Simulation summary

- Si3Ge2Sn (space group Pm), neutral Sn monovacancy (next to 1 Ge and 3 Si), 24-atom supercell, referenced to the pure elements: PET-OMAD-S (machine-learned potential) E_f 1.4 eV
- In3GaSe2S2 (space group Pm), neutral Ga antisite on the In site (next to 1 In, 1 S and 2 Se), 32-atom supercell, referenced to the pure elements: PET-OMAD-S+D3(BJ) (machine-learned potential) E_f -0.2 eV